{"compound": "bare MgO(100) surface", "system": "reaction Mg* + TiCl4(g) → [1 Ti in Mg's place, with 2 Cl adsorbed]* + MgCl2(g) at a top Mg atom (originally bonded to 5 O), 1.41 nm² cell", "method": "rev-vdW-DF2//r2SCAN+rVV10", "remark": "not checked against measurements", "conversion reaction energy [eV]": -0.40}
{"compound": "(110)-oriented rutile TiO2 with a bare surface", "system": "reaction Ti* + 2 AlCl3(g) → [2 Al in Ti's place, with 2 Cl adsorbed]* + TiCl4(g) at a top Ti atom (originally bonded to 5 O), 1.15 nm² cell", "method": "RPBE//r2SCAN+rVV10", "remark": "not checked against measurements; sensitive to the slab's thickness; the new atom lies far from the old one's site", "conversion reaction energy [eV]": -2.37}
{"compound": "β-Ga2O3 (010), clean surface", "system": "reaction Ga* + SnCl4(g) → [1 Sn in Ga's place, with 1 Cl adsorbed]* + GaCl3(g) at a top Ga atom (originally bonded to 3 O), 1.37 nm² cell", "method": "rev-vdW-DF2//r2SCAN+rVV10", "remark": "not checked against measurements; the surface is metastable, as it has a lower form", "conversion reaction energy [eV]": -0.55}
{"compound": "bare wurtzite ZnO(10-10)", "system": "reaction Zn* + SiCl4(g) → [1 Si in Zn's place, with 2 Cl adsorbed]* + ZnCl2(g) at a top Zn atom (originally bonded to 3 O), 1.34 nm² cell", "method": "HSE06-D3(BJ)//r2SCAN+rVV10", "remark": "not checked against measurements", "conversion reaction energy [eV]": -3.20}